r²SCAN+rVV10 gives CaAl3NOF12 (space group R3m) a heat of formation of -3.4 eV atom⁻¹.
r²SCAN+rVV10 gives cubic NNbS (space group P2₁3, no. 198) a total magnetic moment per atom of 0.0 μB/atom.
r2SCAN gives hexagonal Ga₂Ni₃Si (space group P6/mmm, no. 191) a crystallographic density D_x of 7.05 g/cm^3, an energy above the convex hull of competing phases of 122 meV atom⁻¹, an energy of cohesion of 4.38 eV atom⁻¹ and a DOS at the Fermi level of 0.49 per eV per atom.
r²SCAN+rVV10 gives Cd3PI2 (space group P-3m1) a total magnetic moment per atom of 0.0 μB/atom.
r2SCAN gives orthorhombic AuBa₆Ir (space group Fdd2, no. 43) a shear modulus G of 6 GPa and an elastic modulus of 15 GPa.
linear response in r²SCAN predicts that rhombohedral CMoTc₆ (space group R3̄, no. 148) (spin-orbit: if heavy) has a λ_e-ph of 1.61.
HSE06 gives orthorhombic HfW₂O₈ (hafnium tungstate) (space group Pma2, no. 28) a calculated min. direct gap of 1.92 eV.
Meep, on r²SCAN+rVV10 with the gap of HSE06 predicts that trigonal Mg₃Se₄ (space group P3̄m1, no. 164) has a WGP extinction ratio at 193 nm of 33.0 dB and a transmittance of the wire-grid polariser at a wavelength of 193 nm of 22 %.
DD-RSH-CAM with spin-orbit coupling gives orthorhombic O₄SeTi (space group P2₁2₁2₁, no. 19) a calculated VBM–CBM gap of 5.0 eV.
anisotropic Eliashberg theory in PBEsol gives Ti3NbC4 (space group I4/mmm) a superconducting transition temperature from anisotropic Eliashberg theory of 0.8 K.
r²SCAN+rVV10 gives the (001) surface plane of orthorhombic ZnO (zinc(II) oxide) (space group Pnma, no. 62) a specific surface energy of 0.8 J/m^2.
HSE06 predicts that orthorhombic O₁₀Po₂Ti₃ (space group Pbcn, no. 60) has a volume per atom of 12 Å^3/atom.
Measurements on Ba2O7U2 (phase not stated) find a formation enthalpy of -3740 kJ/mol, or -3.5239 eV/atom (298.15 K, solution calorimetry). r²SCAN+U gives orthorhombic Ba₂O₇U₂ (space group Imma, no. 74) a heat of formation of -3.5 eV atom⁻¹.
strained cells' stresses (r²SCAN+rVV10) predicts that chalcopyrite As₂MgSn (temperature: 600, bands: hse06, carriers: electrons, doping: 19) has a longitudinal modulus M passed to AMSET of 88 GPa.
r2SCAN gives trigonal Ge₃S₂Se (space group P3m1, no. 156) a compression modulus of 29 GPa.
the Boltzmann equation for a metal (on r²SCAN's electron-phonon coupling, with PBEsol's spin-orbit correction) gives RaBa4Nb2O9 (space group I4mm) (spin-orbit: if heavy) a r2SCAN electron-phonon resistivity at 300 K, SOC-corrected where applicable of 31.18 μΩ-cm, an electron-phonon resistivity at 300 K along the direction of highest conductivity of 20.81 μΩ-cm, a resistivity anisotropy ρ_max/ρ_min of 494.75, an electronic mean free path ℓ at T = 300 K from r²SCAN, with any spin–orbit coupling correction included of 11.4 nm, a Drude relaxation time at 300 K (r2SCAN, with any spin-orbit correction) of 21.2 fs and an electrical resistivity of a square nanowire 8 nm wide at 300 K (r2SCAN, with any SOC correction) of 33.0 μΩ-cm.